Task: estimate the r2SCAN result for tetragonal ZrNb₂Ru₃ [P4/mmm].
Answer: Nb quadrupolar coupling constant CQ (absolute value) 0.871 MHz and position of the highest-frequency peak in the niobium NQR spectrum 0.145 MHz

Q: What does r²SCAN+rVV10 give for orthorhombic RbCuCdS₂ [Cmme]?
A: The S quadrupolar coupling constant CQ (absolute value) is 3.83 MHz and the position of the highest-frequency peak in the sulfur NQR spectrum is 1.95 MHz.

Q: What does r²SCAN+rVV10 give for monoclinic K₂Pm₂ZrS₆ [C2/m]?
A: The Zr quadrupolar coupling constant CQ (absolute value) is 5.85 MHz and the position of the highest-frequency peak in the zirconium NQR spectrum is 1.75 MHz.

Task: estimate the r2SCAN result for orthorhombic TiNbAuGa [Pmmm].
Answer: Nb quadrupolar coupling constant CQ (absolute value) 36.7 MHz, position of the highest-frequency peak in the niobium NQR spectrum 5.98 MHz, electric field gradient (EFG) Vzz at gallium nuclei -7.46 ×10²¹ V/m², EFG asymmetry (Ga) 0.45, Ga quadrupolar coupling constant CQ (absolute value) 30.8 MHz and position of the highest-frequency peak in the gallium NQR spectrum 15.9 MHz

Q: What does r²SCAN+rVV10 give for orthorhombic La₄AlSbN [Cmcm]?
A: The Sb quadrupolar coupling constant CQ (absolute value) is 106 MHz, the position of the highest-frequency peak in the antimony NQR spectrum is 30.9 MHz, the electric field gradient (EFG) Vzz at nitrogen nuclei is 3.90 ×10²¹ V/m², the EFG asymmetry (N) is 0.01, the N quadrupolar coupling constant CQ (absolute value) is 1.93 MHz and the position of the highest-frequency peak in the nitrogen NQR spectrum is 1.45 MHz.

Task: estimate the r²SCAN+U+rVV10 result for Cs2CrBr2Cl4 [Fmmm].
Answer: Cr quadrupolar coupling constant CQ (absolute value) 15.5 MHz, position of the highest-frequency peak in the chromium NQR spectrum 8.02 MHz, electric field gradient (EFG) Vzz at bromine nuclei -25.8 ×10²¹ V/m², EFG asymmetry (Br) 0.25, Br quadrupolar coupling constant CQ (absolute value) 192 MHz and position of the highest-frequency peak in the bromine NQR spectrum 97.1 MHz

Q: What does r²SCAN+rVV10 give for hexagonal ordered Ba₁.₅Sr₁.₅SbN [P6₃/mmc]?
A: The Sr quadrupolar coupling constant CQ (absolute value) is 153 MHz, the position of the highest-frequency peak in the strontium NQR spectrum is 25.4 MHz, the electric field gradient (EFG) Vzz at nitrogen nuclei is -0.166 ×10²¹ V/m², the EFG asymmetry (N) is 0.00, the N quadrupolar coupling constant CQ (absolute value) is 0.082 MHz and the position of the highest-frequency peak in the nitrogen NQR spectrum is 0.062 MHz.

Q: What does r²SCAN+rVV10 give for orthorhombic LiAlS₃O₆Cl₄ [Pnma]?
A: The Al quadrupolar coupling constant CQ (absolute value) is 1.56 MHz and the position of the highest-frequency peak in the aluminum NQR spectrum is 0.453 MHz.

Q: What does r2SCAN give for tetragonal YCoPdGe₂ [I4̄m2]?
A: The Ge quadrupolar coupling constant CQ (absolute value) is 27.7 MHz and the position of the highest-frequency peak in the germanium NQR spectrum is 4.61 MHz.

Task: estimate the r²SCAN+rVV10 result for tetragonal KGe₂Cl₅ [I4/mcm].
Answer: Ge quadrupolar coupling constant CQ (absolute value) 68.9 MHz and position of the highest-frequency peak in the germanium NQR spectrum 11.2 MHz

Task: estimate the r2SCAN result for hexagonal Zr₂V₃Si [P6₃/mmc].
Answer: V quadrupolar coupling constant CQ (absolute value) 3.60 MHz, position of the highest-frequency peak in the vanadium NQR spectrum 0.762 MHz, electric field gradient (EFG) Vzz at silicon nuclei -2.60 ×10²¹ V/m² and EFG asymmetry (Si) 0.07

Q: What does r²SCAN+rVV10 give for CsLiLa2S4 [Cmcm]?
A: The Li quadrupolar coupling constant CQ (absolute value) is 0.067 MHz, the position of the highest-frequency peak in the lithium NQR spectrum is 0.036 MHz, the electric field gradient (EFG) Vzz at lanthanum nuclei is 3.26 ×10²¹ V/m², the EFG asymmetry (La) is 0.36, the La quadrupolar coupling constant CQ (absolute value) is 16.3 MHz and the position of the highest-frequency peak in the lanthanum NQR spectrum is 3.44 MHz.